Simulation summary

ordered Ba₀.₂₅Ca₀.₇₅Se in P4/mmm, #123, neutral V_{Ca} center (site 2 of 2), 32-atom cell, from the pure elements
functional: r2SCAN+D3(BJ)-ATM
remark: doubtful: it includes the strain energy of another functional's geometry
defect formation energy: 7.10 eV

Ca3Pt6PdB2 in C2/m, neutral Pt vacancy (12-fold site), 36-atom cell, from the pure elements
functional: DFT-PBEsol
defect formation energy: 2.46 eV

ScAu₄Zn₃ in P4/mmm, #123, neutral Sc_{Au} center, 32-atom cell, from the pure elements
functional: r2SCAN+SOC
remark: doubtful: it includes the strain energy of another functional's geometry
defect formation energy: -0.23 eV

Ni2GaS3 in Cc, neutral Ga-on-Ni antisite (site 2 of 2), 36-atom cell, from the pure elements
functional: rVV10
remark: doubtful: it includes the strain energy of another functional's geometry
defect formation energy: -0.13 eV

TiWRh3Co3 in P-4m2, neutral W-on-Rh antisite (next to 4 Co, 4 Rh and 4 Ti), 32-atom cell, from the pure elements
functional: DFT-r2SCAN
defect formation energy: 1.82 eV

PtNiCuAl in Pmmm, #47, neutral Hᵢ center, 32-atom cell, from the pure elements
functional: SOGGA11
remark: doubtful: it includes the strain energy of another functional's geometry
defect formation energy: 0.61 eV

W₂TiVO₈ in P2/m, #10, neutral v_{O} center (next to 2 Ti and 1 W), 24-atom cell, from the pure elements
functional: r2SCAN+D3(BJ)
remark: not the ground state
defect formation energy: 6.43 eV

TlSe-type KInS₂ in I4/mcm, #140, neutral Kᵢ center, 32-atom cell, from the pure elements
functional: PET-OMat-S (machine-learned potential)
defect formation energy: 1.03 eV